{"formula": "first transition state in the aqueous cleavage of the Ge-S bond of Ge(OH)3-SGeH3 (a cluster model of sulfur-passivated germanium) by HCl", "case": "3 further explicit waters, etchant at 1 mol/L, its parts already together, associative path; at this point: Ge-Cl forms and H transfer", "xc": "B3LYP-D4/C-PCM", "Ge-S bond distance (bond to the leaving group) [Å]": 2.434, "imaginary frequency (absolute value) [cm^-1]": 174, "incipient Ge–Cl bond length [Å]": 2.358, "∠(forming bond, bond to LG) [degrees]": 177}
{"formula": "fourth transition state in the aqueous oxidation of the Ge-S bond of GeH2(OH)-SGeH3 (a cluster model of GeS2) by H2O2", "case": "3 further explicit waters, etchant at 1 mol/L, multistep oxidation; at this point: Ge-S breaks and H transfer", "xc": "B3LYP-D4/C-PCM", "Ge-S bond distance (bond to the leaving group) [Å]": 3.112, "imaginary frequency (absolute value) [cm^-1]": 472}
{"formula": "intermediate in the aqueous cleavage of the Ge-S bond of Ge(OH)3-SGeH3 (a cluster model of sulfur-passivated germanium) by acid hydrolysis with H3O⁺", "case": "3 further explicit waters, etchant at 1 mol/L, associative path; at this point: adduct", "xc": "B3LYP-D4/C-PCM", "Ge-S bond distance (bond to the leaving group) [Å]": 2.691}
{"formula": "the second intermediate in the aqueous oxidation of the Ge-S bond of GeH2(OH)-SGeH3 (a cluster model of GeS2) by Br2", "case": "3 further explicit waters, etchant at 1 mol/L, multistep oxidation; at this point: with the bond broken and a new group on the center", "xc": "B3LYP-D4/C-PCM", "Ge-S bond distance (bond to the leaving group) [Å]": 4.370}
{"formula": "first transition state for hydrolysis of the Ge-S bond of the GeS2 cluster model GeH2(OH)-SGeH3 in aqueous solution", "case": "3 further explicit waters, in pure water, associative path; at this point: Ge-O forms and 3 H transfers", "xc": "B3LYP-D4/C-PCM", "Ge-S bond distance (bond to the leaving group) [Å]": 2.622, "imaginary frequency (absolute value) [cm^-1]": 493, "incipient Ge–O bond length [Å]": 1.944, "∠(forming bond, bond to LG) [degrees]": 176}
{"formula": "gaseous Ge(SMe)4", "case": "name: tetrakis(methanethiolato)germane", "xc": "ωB97X-D3(BJ)", "center–ligand internuclear distance R(Ge–S) [Å]": 2.195, "narrowest S–Ge–S angle [degrees]": 104, "maximum S-Ge-S angle [degrees]": 112}